Calculated properties

gaseous GeOCl2, name: dichlorooxogermanium | binary-encounter-Bethe (BEB) theory on Hartree-Fock orbitals with an ωB97M-V threshold (remark: not checked against measurements) | electron-impact ionization rate constant (Maxwellian EEDF, Te = 2 eV) 1.1e-16 m³/s | electron-impact ionization rate constant (Maxwellian EEDF, Te = 3 eV) 1.2e-15 m³/s | electron-impact ionization rate constant (Maxwellian EEDF, Te = 5 eV) 1e-14 m³/s | electron-impact ionization rate constant (Maxwellian EEDF, Te = 10 eV) 6.1e-14 m³/s
gaseous Nb(SH)2, name: bis(sulfanyl)niobium | binary-encounter-Bethe (BEB) theory on Hartree-Fock orbitals with an ωB97M-V threshold (remark: not checked against measurements; Hartree-Fock's electronic state may differ from DFT's) | electron-impact ionization rate constant (Maxwellian EEDF, Te = 2 eV) 7.8e-16 m³/s | electron-impact ionization rate constant (Maxwellian EEDF, Te = 3 eV) 5.1e-15 m³/s | electron-impact ionization rate constant (Maxwellian EEDF, Te = 5 eV) 2.7e-14 m³/s | electron-impact ionization rate constant (Maxwellian EEDF, Te = 10 eV) 1.2e-13 m³/s